Calculations on a lone Sb ad-atom directly on GaN(10$\bar{1}$0), with no layer in between with transition-state theory on r²SCAN+rVV10 (remark: this method missed its lab check on barriers; the search for paths was incomplete; a saddle lies slightly off the traced path; assumes that the spin changes freely along the path) yield a rate per path of hopping in the easiest direction (25 °C) of 0.00099 s⁻¹, a rate per path of hopping in the easiest direction (100 °C) of 1.2 s⁻¹, a rate per path of hopping in the easiest direction (250 °C) of 4200 s⁻¹ and a rate per path of hopping in the easiest direction (400 °C) of 380000 s⁻¹.
Calculations on diffusion of interstitial chromium in titanium diboride (TiB$_2$) (P6/mmm) with RPBE on r²SCAN geometries (remark: not checked against measurements; may not be converged with the cell's size) yield a solution energy at the highest saddle (against bulk Cr) of 9.74 eV.
With HSE06 ΔSCF on r²SCAN+rVV10 geometries, we obtain for a C atom (in C3H7O2V; bonded to H, O and 2 C) of the adsorbed product of the step O-VO(OiPr)2* + H → O-VO(OiPr)* + iPrOH (earlier: VO(OiPr)3 binds at O-H and loses OiPr as iPrOH) on (101) surface of α-cristobalite SiO$_2$ with a single-silanol density of 4.9 nm⁻² (areal coverage of 0.61 per square nanometer) (remark: not checked against measurements; the product may have lower forms) a core-level C 1s binding-energy shift (relative to C bonded to H, O and 2 C in gaseous VO(OiPr)3) of -0.45 eV.
With one-shot HSE06 on r²SCAN+rVV10 orbitals and geometries, we obtain for a freestanding (001)-oriented monoclinic Hf$_{0.5}$Zr$_{0.5}$O$_2$ (P21/c) thin film with a thickness of 6 cation layers (planes alternating Hf and Zr, 2×1 in-plane supercell, unpassivated, 2 Gd substituting Hf plus 1 O vacancy per 53 Å² surface cell, dopants in the top cation layer at the lower-vacuum-level face of the undoped film) (remark: not checked against measurements; the k-mesh can miss a band edge; 4f levels left out) an ionisation energy (face with the higher vacuum level before doping) of 8.62 eV, an ionisation energy (face with the lower vacuum level before doping) of 7.39 eV, an electron affinity (face with the higher vacuum level before doping) of 3.66 eV, an electron affinity (face with the lower vacuum level before doping) of 2.43 eV and a calculated band gap (counting any surface states) of 4.96 eV.
With ωB97X-D3(BJ), we obtain for gaseous Sc(CH3O)CpCl a dipole moment of 3.81 D.
Calculations on an O atom (of a hydroxyl; neighbours Ga at 1.94 Å (which has 5 O), Ga at 2.02 Å (5 O); H at 0.974 Å; 0.97 Å from the defect) at interstitial H (charge +1; as a hydroxyl; nearest metals Ga at 2.4 Å, Ga at 2.5 Å, Ga at 2.9 Å, In at 3.0 Å and Ga at 3.1 Å) in amorphous indium-gallium oxide (1:5 In:Ga) with r²SCAN with a full core hole (remark: such values missed their lab check; a learned potential made the glass; includes a lasting rearrangement of the glass) yield a shift of the onset of the O K-edge absorption (relative to the same atom without the defect) of 1.92 eV and a shift of the centroid of the O K-edge absorption (relative to the same atom without the defect) of 1.04 eV.
Calculations on the Cl-precovered (4.8 atoms/nm²) Si termination of tetragonal WSi$_2$(112) with one C adatom added (slab area 1.24 × 10⁻¹⁴ cm² per cell) with rev-vdW-DF2 (remark: this method missed its lab check on clean surfaces) yield a formation energy (against CH4(g) and H2(g)) of 2.30 eV.
Calculations on the reaction Al(CF3COO)* + 2 F* → Al vacancy + AlF2(CF3COO)(g) at a top Al atom (originally bonded to 3 F and 3 O) on fluorinated α-Al2O3(0001), with 10.2 F per nm² (in a rebuilt form of the surface, 1.37 nm² cell) with HSE06-D3(BJ)//r²SCAN+rVV10 (remark: not checked against measurements; the surface has many rebuilt forms, and lower ones may exist) yield a desorption energy of the etch product of 5.39 eV.
Calculations on Si$_3$H$_8$ on the Si-terminated CoSi$_2$(111) surface with a precoverage of 4.0 Cp per nm² (slab area 1.49 × 10⁻¹⁴ cm² per cell) with rev-vdW-DF2 (remark: the layer has a lower arrangement that the search missed) yield a net Bader charge on the adsorbate of 0.01 e, a work function change on adsorption of -0.01 eV and a highest harmonic wavenumber of the adsorbate of 2161 cm-1.
With HSE06, we obtain for an O atom (bonded to 1 H at 0.98 Å, 1 Ga at 1.96 Å, 1 Zn at 1.97 Å and 1 In at 2.26 Å; bonded to the added H; 4.9 Å into the amorphous InGaZnO4 from the interface) at an O vacancy with added 2 H (charge +4; 5.5 Å into the amorphous InGaZnO4 from the interface) in a stack of amorphous HfO2 on amorphous InGaZnO4 (remark: one small model of the interface; includes a wider rearrangement of the stack; atoms move off their sites; the passivant doesn't stay bonded at the defect) an intrinsic-atomic-orbital (IAO) charge of O (ground state) of -0.83 e.
Calculations on a freestanding nanowire (growth direction [10$\bar{1}$0], diameter 0.82 nm) of tantalum disilicide (TaSi$_2$) (P6$_2$22) (30 atoms/cell, cell formula Ta$_{10}$Si$_{20}$) with RPBE on rescaled r²SCAN geometries (remark: not checked against measurements) yield an excess energy over the bulk crystal (0 K) of 0.847 eV/atom and an excess energy per nominal surface area (0 K) of 1.88 J/m².
With rev-vdW-DF2, we obtain for the band of the Hf-O stretch of O bonded to Ga and Hf (mixed with the Ga-O stretch of O bonded to Ga and Hf; one mode per cell) at the reacting site after the step O-H* + HfCl4 → O-HfCl3* + HCl on amorphous InGaZnO$_4$ slab bearing 6.9 OH per square nanometer of surface (computational cell 1.2 nm² in area) (remark: not checked against measurements; one small patch, and a learned potential made the glass; the product may have lower forms) an infrared intensity (per cell, field normal to the surface) of 74 km/mol.
With r²SCAN, we obtain for substitutional P on the Ta site in amorphous Ta$_{75}$Si$_{25}$ (sample mean, one value per site) (remark: not checked against measurements; a learned potential made the glass; only 2 sites gave a value; sites were chosen for an easy hop of the host's atom) a binding energy to a neighbouring Ta vacancy (positive if they attract) of -0.09 eV, a barrier to hop into a neighbouring Ta vacancy of 0.92 eV and an activation energy of the vacancy hop relative to Ta's own (barrier difference less binding) of 0.55 eV.
Calculations on a niobium-for-magnesium substitution in sellaite (magnesium difluoride) with r²SCAN with HSE06 band edges (remark: less sure for a partly filled d or f shell; the host's gap may be too narrow) yield a transition level above valence band (+1/0) of 6.44 eV and a transition level below conduction band (+1/0) of 3.03 eV.
Calculations on a manganese-for-boron substitution in Al$_7$BN$_8$ (Cm) (ordered alloy) with r²SCAN yield a distance from the Mn atom to its nearest neighbour, N (charge 0) of 1.93 Å, a displacement of the Mn atom from the lattice site (charge 0) of 0.12 Å, a distance from the Mn atom to its nearest neighbour, N (charge -1) of 2.07 Å and a displacement of the Mn atom from the lattice site (charge -1) of 0.09 Å.
Calculations on a Si vacancy near the interface of nitrided SiO2 on the polar faces of 4H-SiC (5.8 Å into the 4H-SiC from interface 1, the Si face, (0001), of 4H-SiC against nitrided SiO2, at a site bonded to 4 C) with HISS (remark: one site in one model; the same calculation in HSE06 missed its lab check) yield an effective correlation energy U (charge -2) of 1.04 eV.
With r²SCAN ΔSCF on r²SCAN+rVV10 geometries, we obtain for a C atom (in C4H12NSi; bonded to 2 H, N and C; one of 2 alike) of reacted SiH2(NEt2)2 (split into C4H12NSi (on Si) and C4H10N (on Si)) on bare Si(100), with buckled dimers (p(2×2)) (coverage 0.42 per nm²) (remark: not checked against measurements; other products may be lower) a core-level C 1s binding-energy shift (relative to C bonded to 2 H, N and C in gaseous SiH2(NEt2)2) of 0.00 eV, an initial-state part of the C 1s shift (relative to C bonded to 2 H, N and C in gaseous SiH2(NEt2)2) of 1.78 eV and a final-state (screening) part of the C 1s shift (relative to C bonded to 2 H, N and C in gaseous SiH2(NEt2)2) of -1.78 eV.
With r²SCAN molecular dynamics, we obtain for the recoil ejection of H from the surface of initially bare Ge(100), with buckled dimers (p(2×2)), then modified (added HCl: 0.8 per nm²) (kick along the outward normal to the H atom, which has 1 H-Ge bond to the surface and lies 0.52 Å below the highest atom, 1.28 nm² cell at 0 K, one trajectory after a recoil of 3.266 eV) a force pulling the H back (at 2.28 fs) of 2.67 eV/Å, a force pulling the H back (at 5.35 fs) of 2.13 eV/Å, a force pulling the H back (at 10 fs) of 0.66 eV/Å and a force pulling the H back (at 16.69 fs) of 0.26 eV/Å.
With ωB97M-V/C-PCM//B3LYP-D4, we obtain for the aqueous cleavage of the Sn-O bond of Sn(CH$_3$)$_2$(OH)-OSn(OH)$_2$CH$_3$ (a cluster model of a tin-oxo resist) by OH⁻ (explicit solvation by 3 extra waters, 1 molar etchant, hydrolytic mechanism) (remark: this method missed its lab check; no saddle was found, so a constrained structure stands in for it; includes the metal's uptake of water; the metal may hold too few waters; forms with a further bridge, which can be much lower, were left out) a Gibbs energy of the transition state relative to the separated reactants (Sn-O breaks, 25 °C) of -26.8 kJ/mol.
With PBEsol ΔSCF on r²SCAN+rVV10 geometries, we obtain for a surface F atom (bonded to Hf, and to Zr of the adsorbate; 0.8 Å below the adsorbate-free surface's top heavy atom; one of 2 alike) beside intact adsorbed ZrCl4 on amorphous HfO2 with 6.7 F per nm² (coverage 0.84 per nm²) (remark: its lab check passed, but had no case like this; one small patch, and a learned potential made the glass; the surface is metastable, as it has a lower form; a bond of the surface opens) a core-level F 1s binding energy (from the vacuum level of the adsorbate-free surface, calibrated to one measured line) of 691.26 eV.
With r²SCAN ΔSCF on r²SCAN+rVV10 geometries, we obtain for a surface As atom (bonded to 3 Ga, and to Ta of the adsorbate; 0.2 Å below the adsorbate-free surface's top heavy atom) beside intact adsorbed TaCl5 on clean GaAs(110) surface (areal coverage of 0.74 per square nanometer) (remark: its lab check passed, but had no case like this) a core-level As 3d5/2 binding-energy shift (relative to the substrate's own line) of 0.17 eV, an initial-state part of the As 3d5/2 shift (relative to the substrate's own line) of 0.08 eV and a final-state (screening) part of the As 3d5/2 shift (relative to the substrate's own line) of 0.09 eV.
With HSE06, we obtain for an O vacancy near the interface of amorphous SiO2 on rutile SnO2(101) (1.9 Å into the rutile SnO2 from interface 1, total charge 0, reaction: the O vacancy + H2 → 2 H on its cations) (remark: one path at one site in one model; the H2 is bound to the site; not checked against measurements) an energy of the initial state relative to the neutral site alone and H2 in the gas of 1.34 eV, an energy of the transition state relative to the neutral site alone and H2 in the gas of 1.50 eV and an energy of the final state relative to the neutral site alone and H2 in the gas of -0.01 eV.
Calculations on Li on Al's site in YAG (Y3Al5O12) (Ia-3d) (on the 24d site with 4 O neighbours at a mean 1.77 Å) with HSE06 (remark: a further charge may be stable) yield a highest stable charge of 3 e and a lowest stable charge of -2 e.
Calculations on one impact of a neutral 5 eV F atom on free-standing single-layer hexagonal BN (normal incidence, on a line 0.71 Å from B and 0.73 Å from N, both at the top, slab at 0 K, depth measured down from the highest host atom, negative above it) with r²SCAN molecular dynamics (remark: one trajectory, not a mean) yield a kinetic energy of the slab (at 1.2 fs) of 0.00 eV, a kinetic energy of the slab (at 9.6 fs) of 0.02 eV, a kinetic energy of the slab (at 17.8 fs) of 0.08 eV, a kinetic energy of the slab (at 27.7 fs) of 2.02 eV, a kinetic energy of the slab (at 33.8 fs) of 4.10 eV and a kinetic energy of the slab (at 74.4 fs) of 2.58 eV.
Calculations on surface decomposition of Al(C$_2$H$_5$)$_3$Cl* to Al(C$_2$H$_5$)$_3$* + Cl* on the Al termination of Ni$_2$Al$_3$(10$\bar{1}$1) with harmonic transition-state theory on optB88-vdW//rev-vdW-DF2 (remark: the same calculation in rev-vdW-DF2 missed its lab check on barriers; no saddle, and the path may rise further; a reactant or product has no intact minimum) yield a log10 of the forward rate constant in s⁻¹ (200 °C) of 8.7, a log10 of the forward rate constant in s⁻¹ (300 °C) of 9.7 and a log10 of the forward rate constant in s⁻¹ (400 °C) of 10.3.
Calculations on aqueous Ge–Ge hydrolysis of the germanium model cluster Ge(GeH$_3$)(OH)$_2$–GeH$_3$ (no extra explicit waters, [etchant] = 1 mol/L, direct path with no adduct formed) with ωB97M-V/SMD//B3LYP-D4 (remark: this method missed its lab check; the change with temperature is unreliable; ωB97M-V's barriers for Ge and SiGe are far above those from measured etch rates) yield a Gibbs energy barrier at 80 °C (largest rise from the reactants or any minimum reached first) of 168.2 kJ/mol, a log10 of the Eyring rate per bond in s⁻¹ (80 °C, in pure water) of -12.0, a Gibbs energy barrier at 160 °C (largest rise from the reactants or any minimum reached first) of 175.4 kJ/mol and a log10 of the Eyring rate per bond in s⁻¹ (160 °C, in pure water) of -8.2.
With collision-limit rate theory on PBE0-D3(BJ)//ωB97X-D3(BJ), we obtain for the gas-phase protolysis NiCl2 + CH3CH2OH → Ni(CH3CH2O)Cl + HCl (remark: the same calculation in ωB97M-V missed its lab check on rates; no saddle was found, and the real rate may be far lower) a log10 of an upper bound on the rate constant in cm³ molecule⁻¹ s⁻¹ (100 °C, high-pressure limit) of -16.5, a log10 of an upper bound on the rate constant in cm³ molecule⁻¹ s⁻¹ (200 °C, high-pressure limit) of -14.9, a log10 of an upper bound on the rate constant in cm³ molecule⁻¹ s⁻¹ (300 °C, high-pressure limit) of -13.9 and a log10 of an upper bound on the rate constant in cm³ molecule⁻¹ s⁻¹ (400 °C, high-pressure limit) of -13.2.
Calculations on an O atom (bonded to 1 Ga and 3 Zn; 3.56 Å from the defect) at interstitial H (charge -1; as a hydroxyl; nearest metals Ga at 2.4 Å, Zn at 2.5 Å, Zn at 2.5 Å, Zn at 2.7 Å and Zn at 2.7 Å) in amorphous Ga-Zn oxide (Ga:Zn = 1:2) with r²SCAN (remark: such values missed their lab check; a learned potential made the glass; metals trap two of the electrons, and in HSE06 such forms are almost never as stable as charge +1; includes a lasting rearrangement of the glass) yield a quadrupole coupling C_Q of ¹⁷O of 2.27 MHz and a field-gradient asymmetry η of 0.30.
Calculations on a barium-for-aluminum substitution in Ga$_3$AlP$_4$ (P$\bar{4}$3m) (ordered alloy) with HSE06 (remark: a charge may not be stable; a further charge may be stable; not checked against measurements) yield a highest stable charge of 1 e.
Calculations on a C atom (in CHO; bonded to H and O, and to O of the surface) of reacted HCOOH (split into OH (on Zn) and CHO (on O and Zn)) on hydroxylated wurtzite ZnO(0001) surface with 5.6 OH per nm² in bridge sites (areal coverage of 0.92 per square nanometer) with r²SCAN ΔSCF on r²SCAN+rVV10 geometries (remark: the slab has an unscreened polarization field; the slab's own field lowers the top's lines by roughly 0.2 eV against the substrate's; other products may be lower; less sure, as electrons probably drifted into a level that the hole pulls down) yield a core-level C 1s binding energy (from the vacuum level of the adsorbate-free surface, calibrated to one measured line) of 291.84 eV.
Calculations on an O atom (of a hydroxyl; neighbours In at 2.11 Å (which has 5 O), In at 2.17 Å (5 O); H at 0.974 Å; 0.97 Å from the defect) at interstitial H (charge -1; as a hydroxyl; nearest metals Ga at 2.5 Å, In at 2.7 Å, In at 2.8 Å, In at 3.2 Å and Ga at 3.2 Å) in amorphous In-Ga-Zn oxide (In:Ga:Zn = 1:4:1) with HSE06 on r²SCAN geometries (remark: such values missed their lab check; a learned potential made the glass; metals trap two of the electrons, and in HSE06 such forms are almost never as stable as charge +1; the sign means little, as η is near 1) yield a quadrupole coupling C_Q of ¹⁷O of 6.87 MHz and a field-gradient asymmetry η of 0.95.
Calculations on a phosphorus-for-silicon substitution neighboring a silicon vacancy defect in 3C-carborundum (polytype 3C, defect charge 0, total spin 3/2, point group close to Cs) with HSE06 (remark: such values missed their lab check; not corrected for spin contamination; values under 150 MHz may be the supercell's) yield a zero-field splitting D (spin-spin part only) of 591 MHz and a size of the zero-field splitting E (spin-spin part only) of 8 MHz.